Simulation summary

TiHfCN (space group P4/mmm), +2.25% biaxial strain in the (001) plane / DFT (PBE) / a: 3.208 Å / c: 4.454 Å / mass per unit volume: 9.143 g/cc / average nearest-neighbor distance: 2.227 Å / shortest Ti–neighbor distance in the first coordination shell: 2.227 Å / d_max from Ti to its first coordination shell: 2.268 Å
Sn₂Li₂O₅ (space group Ccc2, #37) / DFT (PBEsol) / a: 6.247 Å / lattice constant b: 16.63 Å / c: 5.233 Å / mass per unit volume: 4.048 g/cc / average nearest-neighbor distance: 1.936 Å / shortest Sn–neighbor distance in the first coordination shell: 1.910 Å
Al₂InP₃ (space group Pmm2, #25), (010) plane strained biaxially by -2.4% / DFT (PBE) / a: 3.896 Å / lattice constant b: 12.19 Å / c: 5.511 Å / mass per unit volume: 3.320 g/cc / average nearest-neighbor distance: 2.390 Å / shortest Al–neighbor distance in the first coordination shell: 2.347 Å
HfTiN (space group Pmn21), -1.2% biaxial strain in the (010) plane / DFT (PBEsol) / a: 3.081 Å / lattice constant b: 5.211 Å / c: 5.007 Å / mass per unit volume: 9.930 g/cc / average nearest-neighbor distance: 2.112 Å / shortest Hf–neighbor distance in the first coordination shell: 2.198 Å